Relaxed structures from a DFT study of Mo((CH3)3CN)2Cl2 adsorbed on Mo(110) precovered with 6.8 Cl per nm²

They can include metastable forms and reference structures, such as a clean host or a free molecule. Learned potentials proposed many of the starting structures, and made any amorphous part.

A slab (C8Cl14H18Mo101N2), relaxed in rev-vdW-DF2 with the first 50 atoms held:
143
Lattice="13.6343 0 0 -4.5448 12.8545 0 0 0 27.5" pbc="T T F"
Mo 0 0 6
Mo 2.727 0 6
Mo 5.454 0 6
Mo 8.181 0 6
Mo 10.907 0 6
Mo -0.909 2.571 6
Mo 1.818 2.571 6
Mo 4.545 2.571 6
Mo 7.272 2.571 6
Mo 9.998 2.571 6
Mo -1.818 5.142 6
Mo 0.909 5.142 6
Mo 3.636 5.142 6
Mo 6.363 5.142 6
Mo 9.089 5.142 6
Mo -2.727 7.713 6
Mo 0 7.713 6
Mo 2.727 7.713 6
Mo 5.454 7.713 6
Mo 8.181 7.713 6
Mo -3.636 10.284 6
Mo -0.909 10.284 6
Mo 1.818 10.284 6
Mo 4.545 10.284 6
Mo 7.272 10.284 6
Mo 0.909 1.286 8.226
Mo 3.636 1.286 8.226
Mo 6.363 1.286 8.226
Mo 9.089 1.286 8.226
Mo 11.816 1.286 8.226
Mo 0 3.856 8.226
Mo 2.727 3.856 8.226
Mo 5.454 3.856 8.226
Mo 8.181 3.856 8.226
Mo 10.907 3.856 8.226
Mo -0.909 6.427 8.226
Mo 1.818 6.427 8.226
Mo 4.545 6.427 8.226
Mo 7.272 6.427 8.226
Mo 9.999 6.427 8.226
Mo -1.818 8.998 8.226
Mo 0.909 8.998 8.226
Mo 3.636 8.998 8.226
Mo 6.363 8.998 8.226
Mo 9.089 8.998 8.226
Mo -2.727 11.569 8.226
Mo 0 11.569 8.226
Mo 2.727 11.569 8.226
Mo 5.454 11.569 8.226
Mo 8.181 11.569 8.226
Mo 2.738 0 10.445
Mo 1.797 2.57 10.422
Mo 10.01 2.596 10.437
Mo 0.908 5.121 10.438
Mo 3.628 5.14 10.411
Mo 2.709 7.727 10.444
Mo 5.449 7.708 10.396
Mo 10.904 7.711 10.428
Mo -3.628 10.273 10.441
Mo 7.264 10.295 10.417
Mo 0.907 12.847 10.421
Mo 3.625 12.849 10.424
Mo -4.541 12.851 10.436
Mo 4.542 2.594 10.455
Mo 7.278 2.57 10.454
Mo 12.71 2.574 10.479
Mo 6.365 5.136 10.515
Mo 9.1 5.136 10.509
Mo -1.822 5.163 10.455
Mo -0.013 7.724 10.495
Mo 8.162 7.7 10.458
Mo -0.863 10.254 10.483
Mo 1.789 10.284 10.514
Mo 4.553 10.296 10.477
Mo 6.37 12.847 10.481
Mo 3.604 1.286 12.545
Mo 6.384 1.31 12.535
Mo 1.839 6.417 12.535
Mo 3.69 8.965 12.515
Mo 9.092 9.02 12.542
Mo -2.684 11.545 12.474
Mo 9.122 1.29 12.628
Mo -0.034 3.884 12.557
Mo 5.38 3.858 12.615
Mo -0.949 6.43 12.592
Mo 10.021 6.389 12.601
Mo 4.47 6.459 12.622
Mo 7.216 6.484 12.61
Mo 6.417 9.023 12.639
Mo 5.483 11.57 12.621
Mo 2.666 11.675 12.63
Mo 0.906 1.26 12.673
Mo 11.764 1.301 12.671
Mo 2.694 3.817 12.652
Mo -1.863 8.941 12.721
Mo 8.224 11.562 12.657
Mo 8.253 3.727 12.782
Mo 10.982 3.907 12.841
Mo 0.886 8.923 12.834
Mo 0.021 11.648 12.766
Cl 6.568 2.855 14.51
Cl 1.169 3 14.544
Cl 8.469 5.604 14.487
Cl 2.704 9.928 14.528
Cl -3.739 12.296 14.535
Cl 4.207 12.604 14.548
Cl 4.036 4.781 14.568
Cl 5.846 7.46 14.559
Cl -0.508 9.956 14.604
Cl 6.786 10.617 14.562
Cl 10.128 8.652 14.732
Cl 4.167 0.359 14.752
Cl 1.393 7.228 14.758
N 11.021 3.999 14.904
H -1.617 6.517 14.897
Mo 9.984 2.411 14.984
H -0.258 5.325 15.093
Cl 11.836 0.951 15.175
C -1.109 5.806 15.591
C 11.55 4.756 16.077
N 8.964 2.397 16.434
H 10.054 6.335 16.394
H -0.721 6.414 16.421
H -0.565 3.222 16.474
H 6.665 0.934 16.612
C 10.442 5.44 16.895
C -1.336 3.784 17.012
H 6.503 3.479 17.091
H 9.618 4.744 17.09
H 8.012 0.002 17.323
C 7.351 0.869 17.469
H 11.598 3.069 17.466
C 8.173 2.161 17.626
H -0.853 4.359 17.817
C 7.233 3.35 17.9
H 10.868 5.755 17.86
H 7.797 4.286 18.013
H 6.753 0.698 18.377
H 9.863 1.182 18.604
C 9.156 2.002 18.803
H 6.682 3.167 18.835
H 9.727 2.927 18.963
H 8.602 1.771 19.725
